diamond (Fd-3m) with Sb on 0.781% of the C sites (1.4×10²¹ cm⁻³), periodic array of neutral dopants, at the undoped r2SCAN lattice, no spin-orbit coupling by HSE06 on r2SCAN geometries (remark: this method missed its lab check) -> optical effective mass of the undoped host in the rigid-band approximation at the same electron concentration 0.404 m0, unscreened ħω_p (undoped host, rigid bands, same electron concentration) 2.18 eV
Si3Ge:Sb (P-4m2, [Sb] = 3.8×10²⁰ cm⁻³, 1.04% of Si sites), ordered alloy, charge-neutral dopants repeated periodically, Si_2Ge_2-coordinated site, cell at the pristine-host r2SCAN lattice, site symmetry mm2 (C2v), spin-orbit omitted by r²SCAN (remark: the same calculation in HSE06 missed its lab check; another form is close in energy, and other methods may prefer it) -> optical effective mass of the undoped host in the rigid-band approximation at the same electron concentration 0.432 m0, unscreened ħω_p (undoped host, rigid bands, same electron concentration) 1.10 eV
zirconium-doped 2H-MoS2 (P63/mmc) at a doping concentration of 2.3×10²¹ cm⁻³ (12.5% of Mo sites), layered crystal in bulk form, neutral dopant superlattice, r2SCAN+rVV10 cell parameters of the undoped host, SOC excluded by r2SCAN on r2SCAN+rVV10 geometries (remark: the same calculation in HSE06 missed its lab check) -> optical mass m_opt of the pristine host in the rigid-band approximation (RBA) at equivalent hole doping 1.08 m0, bare plasma frequency ωp of the pristine host under rigid-band p-type doping to the same carrier density 2.42 eV
GaP (F-43m) at 6.25% Si occupancy of the P site (1.5×10²¹ Si atoms per cm³), periodic charge-neutral doping, pristine r2SCAN lattice constants, SOC not included by r²SCAN (remark: the same calculation in HSE06 missed its lab check) -> optical mass m_opt of the pristine host in the rigid-band approximation (RBA) at equivalent hole doping 0.483 m0, bare plasma frequency ωp of the pristine host under rigid-band p-type doping to the same carrier density 2.10 eV
AlP (F-43m) at 6.25% Sn occupancy of the Al site (1.5×10²¹ Sn atoms per cm³), periodic charge-neutral doping, pristine r2SCAN lattice constants, SOC not included by LAK on r2SCAN geometries (remark: the same calculation in HSE06 missed its lab check) -> optical effective mass of the undoped host in the rigid-band approximation at the same electron concentration 0.484 m0, unscreened ħω_p (undoped host, rigid bands, same electron concentration) 2.08 eV
diamond:As (Fd-3m host, 3.12% As occupancy of the C sites, 5.5×10²¹ dopants per cm³), periodic charge-neutral doping, pristine r2SCAN lattice constants, SOC not included by LAK on r2SCAN geometries (remark: the same calculation in HSE06 missed its lab check) -> optical effective mass of the undoped host in the rigid-band approximation at the same electron concentration 0.462 m0, unscreened ħω_p (undoped host, rigid bands, same electron concentration) 4.07 eV
3C-SiC (F-43m) containing 1.5×10²¹ cm⁻³ of substitutional S_C (3.12% of the C sublattice), periodic charge-neutral doping, pristine r2SCAN lattice constants, SOC not included by HSE06 on r2SCAN geometries (remark: this method missed its lab check) -> optical effective mass of the undoped host in the rigid-band approximation at the same electron concentration 0.402 m0, unscreened ħω_p (undoped host, rigid bands, same electron concentration) 3.22 eV
MoTe2 (2H polytype, P63/mmc) containing 5.4×10²⁰ Nb atoms per cm³ on 4.17% of its Mo lattice sites, layered crystal in bulk form, neutral dopant superlattice, r2SCAN+rVV10 cell parameters of the undoped host, SOC excluded by HSE06 on r2SCAN+rVV10 geometries (remark: this method missed its lab check; the sampled k-points may miss some valleys) -> m*h,opt of the undoped host at matched carrier density with jellium compensation 1.09 m0, unscreened plasma frequency ħω_p (undoped host, same hole density, compensating jellium) 0.828 eV
Si3Ge (space group P-4m2) with 12.5% of the Ge atoms replaced by Tl (1.5×10²¹ cm⁻³), ordered alloy phase, periodic dopants in the neutral charge state, undoped r2SCAN lattice vectors, spin-orbit effects omitted by TASK on r2SCAN geometries (remark: the same calculation in HSE06 missed its lab check) -> optical mass m_opt of the pristine host in the rigid-band approximation (RBA) at equivalent hole doping 0.344 m0, bare plasma frequency ωp of the pristine host under rigid-band p-type doping to the same carrier density 2.46 eV
AlSb (F-43m) with Ge on 3.12% of the Sb sites (5.4×10²⁰ cm⁻³), periodic array of neutral dopants, at the undoped r2SCAN+rVV10 lattice, no spin-orbit coupling by TASK on r2SCAN geometries (remark: the same calculation in HSE06 missed its lab check) -> optical mass m_opt of the pristine host in the rigid-band approximation (RBA) at equivalent hole doping 0.409 m0, bare plasma frequency ωp of the pristine host under rigid-band p-type doping to the same carrier density 1.34 eV
WSe2 (2H polytype, P63/mmc) containing 5.0×10²⁰ Cl atoms per cm³ on 1.56% of its Se lattice sites, layered crystal in bulk form, neutral dopant superlattice, r2SCAN+rVV10 cell parameters of the undoped host, SOC excluded by LAK on r2SCAN+rVV10 geometries (remark: the same calculation in HSE06 missed its lab check) -> optical effective mass of the undoped host in the rigid-band approximation at the same electron concentration 0.557 m0, unscreened ħω_p (undoped host, rigid bands, same electron concentration) 1.12 eV
bulk AlAs (F-43m) in which 1.56% of the arsenic sites are occupied by carbon (impurity density 3.4×10²⁰ cm⁻³), periodic charge-neutral doping, pristine r2SCAN lattice constants, SOC not included by r²SCAN (remark: the same calculation in HSE06 missed its lab check) -> optical mass m_opt of the pristine host in the rigid-band approximation (RBA) at equivalent hole doping 0.539 m0, bare plasma frequency ωp of the pristine host under rigid-band p-type doping to the same carrier density 0.935 eV
diamond:B (Fd-3m host, 0.781% B occupancy of the C sites, 1.4×10²¹ dopants per cm³), periodic charge-neutral doping, pristine r2SCAN lattice constants, SOC not included by TASK on r2SCAN geometries (remark: the same calculation in HSE06 missed its lab check) -> optical mass m_opt of the pristine host in the rigid-band approximation (RBA) at equivalent hole doping 0.443 m0, bare plasma frequency ωp of the pristine host under rigid-band p-type doping to the same carrier density 2.08 eV
GaP (F-43m) with Te on 3.12% of the P sites (7.7×10²⁰ cm⁻³), periodic array of neutral dopants, at the undoped r2SCAN lattice, no spin-orbit coupling by HSE06 on r2SCAN geometries (remark: this method missed its lab check) -> optical effective mass of the undoped host in the rigid-band approximation at the same electron concentration 0.420 m0, unscreened ħω_p (undoped host, rigid bands, same electron concentration) 1.59 eV
SiGe (F-43m) with Zn on 3.12% of the Si sites (7.3×10²⁰ cm⁻³), ordered alloy, periodic array of neutral dopants, at the undoped r2SCAN lattice, no spin-orbit coupling by HSE06 on r2SCAN geometries (remark: this method missed its lab check) -> optical mass m_opt of the pristine host in the rigid-band approximation (RBA) at equivalent hole doping 0.349 m0, bare plasma frequency ωp of the pristine host under rigid-band p-type doping to the same carrier density 2.41 eV
InAlP2 in space group P-4m2 doped to 1.4×10²¹ cm⁻³ with S on the P sublattice (6.25% of sites), ordered alloy phase, periodic dopants in the neutral charge state, undoped r2SCAN lattice vectors, spin-orbit effects omitted by r²SCAN (remark: the same calculation in HSE06 missed its lab check) -> optical effective mass of the undoped host in the rigid-band approximation at the same electron concentration 0.446 m0, unscreened ħω_p (undoped host, rigid bands, same electron concentration) 2.05 eV